DFT results

Crystal, System, Method, Widest angle at niobium between Nb–Cl and Nb–N bonds [°]
gaseous NbCl4(NHtBu), name: (tert-butylamido)tetrachloroniobium, ωB97X-D3(BJ), 115